First-principles data

crystal & case & functional & remark & impurity segregation energy with respect to a substitutional lattice site in bulk NiSi (negative if bound) [eV] \\
\hline
substitutional Mn on Ni sites at the (101) twin boundary of MnP-type NiSi & substitutional at the most open Ni site, one solute per 1.01 nm² & r2SCAN & not checked against measurements & -0.04 \\